FePbGeTaO6 (space group F-43m) by PBEsol -> theoretical electronic band gap 0.0 eV
HfZr2MoC4 (space group Cm) by PET-OMAD-S (machine-learned potential) (remark: without LO-TO splitting) -> highest Γ-point phonon frequency 680 1/cm
(111) cubic Mg2Sn surface, 3.9 Å film by PBEsol -> ionisation energy 3.7 eV
(100) Al5PAs4 surface (space group Imm2), 6.0 Å film by r2SCAN -> ionisation energy 5.6 eV
La2O2Se (space group P-3m1), Eu substituting for La, 1 in 12 by HSE06+D3(BJ)-ATM -> theoretical widest band gap in the vicinity of the Fermi level 2.036 eV, theoretical gap between the highest occupied and lowest unoccupied levels 1.258 eV, cell spin magnetic moment 6 μB, maximum local spin moment 5.927 μB
In2SeS (space group Cm), 2D sheet, 2 layers by PBE+D3(BJ) (remark: doubtful) -> ionisation energy 5.8 eV
Zr4AgCu (space group C2/m) by PBEsol -> minimum nearest-neighbour distance 2.852 Å
(100) Sc3RuC4 surface (space group Immm), 6.6 Å film by LDA -> E_vac − E_F 3.0 eV
Pb2TiSnO6 (space group I4mm), substitutional fluorine on the oxygen site (F_O) (next to 1 Sn), 16.7% F by PW91 -> theoretical widest band gap in the vicinity of the Fermi level 1.418 eV, theoretical gap between the highest occupied and lowest unoccupied levels 0.267 eV
SrCaH4, (010) thin film, about 14 Å thick (on the ordered crystal's own axes), with Br for the outermost H by LDA -> ionisation energy 6.0 eV
La2In9Ga3 (space group Cm) by PET-OMat-S (machine-learned potential) -> mean atomic volume 26 Å³ per atom
chalcopyrite MgSiN2 (space group I-42d), (110) surface, 8.1 Å film by AM05 (remark: doubtful) -> conduction band minimum below the vacuum level 3.4 eV